DFT results

Calculations on intermetallic Sc₄Ni₃Cu₂ [C2/m, no. 12] with r²SCAN yield an interband ε2 (0.5 eV) of 74, an interband ε2 (0.75 eV) of 40, an interband ε2 (1 eV) of 28, an interband ε2 (1.25 eV) of 23, an interband ε2 (1.5 eV) of 20 and an interband ε2 (2 eV) of 15.
Calculations on iron rhodium arsenide (FeRhAs) [P2₁/m, no. 11] with r²SCAN yield a quadrupole coupling size (As) of 44.2 MHz and a highest NQR line (As) of 22.4 MHz.
With r²SCAN, we obtain for intermetallic PdGaAl [F4̄3m, no. 216] a states at the Fermi level per eV per atom of its element (Pd 4d) of 0.16, a states at the Fermi level per eV per atom of its element (Ga 4s) of 0.062, a states at the Fermi level per eV per atom of its element (Ga 4p) of 0.40 and a states at the Fermi level per eV per atom of its element (Al 3p) of 0.33.
With HSE, we obtain for lithium nickel cobalt fluoride (LiNiCo₂F₈) [Cmmm, no. 65] a calculated band gap of 0.44 eV.
Calculations on C₁₄H₁₃NO₂ [P1̄, no. 2] with r2SCAN+rVV10 yield a formation energy of -0.18 eV per atom.
Calculations on potassium thallium titanium chloride (K₂TlTiCl₆) [P1̄, no. 2] with HSE yield a sizes of the largest moments within atomic spheres (Ti) of 0.82 μB.
With r²SCAN, we obtain for C15 HfMo₂ an elastic constant (C11) of 288 GPa, an elastic constant (C12) of 164 GPa and an elastic constant (C44) of 77.7 GPa.
With r²SCAN, we obtain for Ti4AuZn [P4/mmm] a states at Fermi level with spin-orbit coupling of 0.65 per eV per atom.
With r2SCAN+rVV10, we obtain for Ba₄BrI₂Ir [P2/m, no. 10] a states at Fermi level with spin-orbit coupling of 0.59 per eV per atom.
With r²SCAN, we obtain for intermetallic Sc₂ZrRh [Imm2, no. 44] a width of hyperbolic range of 0.00 eV and a mean interband ε2 from 800 to 2500 nm of 35.
With HSE, we obtain for sodium cadmium selenide (Na₄Cd₃Se₅) [Pnma, no. 62] a calculated band gap of 2.02 eV.
With r²SCAN, we obtain for intermetallic Mg₄Pd₅Sn [P4/mmm, no. 123] a states at the Fermi level per eV per atom of its element (Pd 4d) of 0.19, a states at the Fermi level per eV per atom of its element (Sn 5s) of 0.19 and a states at the Fermi level per eV per atom of its element (Sn 5p) of 0.42.